Calculated properties

* strontium dioxide (#63), -2% uniaxial strain along [100]: r²SCAN computed direct band gap 3.356 eV
* In3GaP3Sb (#160), +3% uniaxial strain along [1-100]: HSE computed direct band gap 0.534 eV, ΔE vs. the undeformed cell 7.002 meV per atom, uniaxial stress σ (positive in tension) 2.845 GPa
* La3PAs2 (#71): r²SCAN (remark: doubtful: the gap is so narrow that the bands may be crossed or inverted) computed direct band gap 0.382 eV
* Rb6Au2IBr3 (#5): HLE16 computed direct band gap 4.322 eV
* gallium aluminum nitride (GaAl7N8) (#65), -2% biaxial strain in the (001) plane: HSE computed direct band gap 5.243 eV
* CdSnSeO6 (#149): DD-RSH-CAM computed direct band gap 4.750 eV
* AlB2N2P (#119): DD-RSH-CAM computed direct band gap 2.440 eV
* SnSiO4 (I-4), -3.6% uniaxial strain along [100], other dimensions held: HSE computed direct band gap 5.471 eV, ΔE vs. the undeformed cell 4.507 meV per atom
* ZnTiN2 (I-42d): LDA computed direct band gap 2.461 eV
* B3 beryllium telluride, +4.5% shear strain between [110] and [001]: GGA-PBEsol computed direct band gap 3.080 eV [observed: unstrained BeTe (F-43m): smallest direct gap = 4.1 eV (298 K)]
* BeCu2BrCl3 (Cm), -2.4% biaxial strain in the (010) plane, other dimensions held: RS-DDH computed direct band gap 4.908 eV
* 15R-zinc monosulfide, +1.6% biaxial strain in the (0001) plane: HSE computed direct band gap 3.325 eV [observed: unstrained ZnS (sphalerite, F-43m): band gap = 3.54 eV (298 K)]
* In5GaP4Sb2 (#21), +1% uniaxial strain along [010], other dimensions held: B1WC computed direct band gap 0.519 eV
* TiGeO4 (I-4m2), +2% biaxial strain in the (001) plane: LDA computed direct band gap 2.559 eV
* Li2PbGeCl6 (#146): WC computed direct band gap 3.772 eV
* Ca2SeTe (#160): GGA-PBEsol computed direct band gap 2.205 eV
* ZnInAlTe4 (I-4): HLE17 computed direct band gap 1.563 eV
* InAlB2N4 (#6), -1.5% uniaxial strain along [001]: vdW-DF-cx computed direct band gap 2.485 eV
* Ga5PAs2Sb2 (#44): HSE computed direct band gap 0.927 eV, harmonic average of the effective mass of holes over crystal directions 0.127 mₑ
* YScGe2O7 (#5), -0.8% biaxial strain in the (001) plane: DD-RSH-CAM computed direct band gap 7.931 eV
* Pb3SnS4 (R-3m), on the lattice of Pb3SnSe4: r²SCAN computed direct band gap 0.720 eV
* calcium magnesium hydride (CaMg2H6) (#123), +1.6% biaxial strain in the (110) plane: DD-RSH-CAM computed direct band gap 4.616 eV
* cesium silver yttrium chloride (CsAg2YCl6) (#148): r²SCAN computed direct band gap 3.805 eV
* trigonal AgC2N3 (P3121): LC-ωPBE+SOC computed direct band gap 9.689 eV